Computed values

formula & symmetry & method & remark & Na$_{2}$TlPO$_{4}$–K$_{2}$TlPO$_{4}$ mixing energy (I$\bar{4}$2m endmembers as reference) [meV/atom] \\
\hline
TlNaKPO$_{4}$ & I$\bar{4}$ & PBEsol+D3(BJ) & doubtful: it includes the strain energy of another functional's geometry & -3.307 \\